Computed values

PBEsol gives neutral selenium on the tellurium site (Se<sub>Te</sub>) (site 3 of 8) in a sheet of Bi<sub>5</sub>SbSeTe<sub>8</sub> (30-atom cell) an EA of 4.6 eV.
r²SCAN gives rock-salt NbC (Fm-3m) a ΔE<sub>f</sub> of -0.7 eV per atom. When it is measured, the formation enthalpy is -140.7 kJ/mol (298 K).
r2SCAN+D3(BJ) predicts that In2AlGaO6 (R3) has an average electron effective mass of 0.26 m₀.
r²SCAN predicts that Ga4PAs2Sb (P-42m) has an elastic stiffness constant C<sub>33</sub> of 112.3 GPa, an elastic stiffness constant C<sub>44</sub> of 57.00 GPa, a polycrystalline Poisson's ratio ν (Hill average) of 0.232, a Vickers hardness (empirical model) of 6.846 GPa, a longitudinal acoustic velocity (polycrystalline average) of 5.033 km s⁻¹ and a S-wave velocity of the polycrystalline material of 2.973 km s⁻¹.
PBE predicts that a nitrogen-on-sulfur substitution (N<sub>S</sub>) (next to 6 Ge) in a sheet of Sc<sub>2</sub>Ge<sub>2</sub>S<sub>5</sub> (5% N) has a thickness t measured between outermost atomic centres of 12.26 Å, a ⟨d⟩ from the doped site to its 6 NNs of 2.498 Å and a ΔA<sub>atom</sub>/A<sub>atom</sub> of -0.548 %.
PBE predicts that monoclinic AlGa<sub>2</sub>InO<sub>6</sub> (Cm) (remark: doubtful: it includes the strain energy of another functional's geometry) has a ΔE<sub>f</sub> of -2.0 eV per atom.
HSE06@PBE predicts that the trigonal Cd<sub>2</sub>SeTe (11-20) surface (P3m1) (6.7 Å film) has a theoretical smallest direct gap of 2.375 eV.
PBEsol predicts that trigonal Cd<sub>2</sub>LiAg<sub>3</sub> (P-3m1) (remark: doubtful) has a mixing enthalpy with respect to Pm-3m AgCd and Pm-3m AgLi of -30.69 meV/atom.